Computed values

crystal; symmetry; case; method; remark; average rate of phonon scattering by defects at 2 THz [ns⁻¹]; average rate of phonon scattering by defects at 3 THz [ns⁻¹]; average rate of phonon scattering by defects at 4 THz [ns⁻¹]; average rate of phonon scattering by defects at 6 THz [ns⁻¹]; average rate of phonon scattering by defects at 8 THz [ns⁻¹]; average rate of phonon scattering by defects at 12 THz [ns⁻¹]
3C-SiC; F-43m; Ag on C's site, charge +3, no free-carrier scattering, 1e20 defects/cm³; r2SCAN + T-matrix and Boltzmann transport; "this method missed its lab check on dopants that give free carriers; the defect's scattering is probably a little low"; 270; 13; 12; 34; 120; 140